| Crystal | Symmetry | Method | Total magnetic moment per atom [μ_B/atom] |
|---|---|---|---|
| AlIBr4 | C2/c, no. 15 | rev-vdW-DF2 | 0.00 |
| Ga4AlN5 | Imm2, no. 44 | HSE06 | 0.00 |
| Li3AlF6 | C2, no. 5 | r²SCAN | 0.00 |
| Ba2CaCl6 | Immm, no. 71 | r²SCAN+rVV10 | 0.00 |
| PuCo6Ni6B6 | R-3m, no. 166 | r²SCAN | 0.08 |
| Sb2SiO5 | C2/c, no. 15 | r²SCAN+rVV10 | 0.00 |
| Hg3SiF6 | P2/m, no. 10 | rev-vdW-DF2 | 0.00 |
| Li2BaTiSe4 | I-42m, no. 121 | r²SCAN | 0.00 |